HSE06 on r2SCAN geometries predicts that a Ga atom (neighbours O at 1.83, 1.85 and 1.89 Å; nearest metal Ga at 2.90 Å; 1.66 Å from the defect) with the most spin in its sphere at an O vacancy (charge +1; the missing O was bonded to 2 Ga and 1 Zn; nearest metals Ga at 1.7 Å, Ga at 1.9 Å, Zn at 2.3 Å, Ga at 3.6 Å and In at 3.8 Å) in low-density amorphous structure of InGaZnO4 at 4.75 grams per cubic centimetre (remark: a learned potential made the glass; this form is never the stable one in HSE06) has a local s spin magnetization inside the PAW sphere of 0.056 electrons, an atomic p spin population (PAW sphere) of 0.069 electrons and a net spin of d character in the atom's projector augmented-wave sphere of 0.017 electrons.